monoclinic zirconia, Te at the O position, charge -1, spin 1/2, on the O site with 3 Zr at a mean 2.09 Å, about C1 symmetry, nucleus: Zr with 7 O at 2.04 to 2.39 Å and 1 Te at 3.41 Å, 4.12 Å from the atom with the most spin; r2SCAN on HSE06 geometries (remark: not checked against measurements); quadrupole interaction constant eQV_zz/h for zirconium-91: 31.5 MHz